Computed values

r²SCAN run on trigonal B6Nb5S6Ti in P31m finished: enthalpy of formation = -1.06 eV per atom
r²SCAN run on tetragonal La2N2S2Ti in I4/mmm, no spin finished: D_calc = 5.62 g/cm3, cohesive energy of the solid = 6.14 eV per atom
r²SCAN run on Ca6SnSbO2 in Fm-3m, (110) surface, another cut finished: E_surf = 0.95 J m⁻²
r²SCAN run on tetragonal LiNb3O4 in P-4m2, no spin finished: mean atomic volume = 10.4 Å³/atom